r2SCAN predicts that calcium magnesium boride (CaMg3B16) (space group Pm) has a mean distance from Mg to its 11 nearest neighbours of 2.625 Å and a mean distance from Ca to its 11 nearest neighbours of 2.676 Å.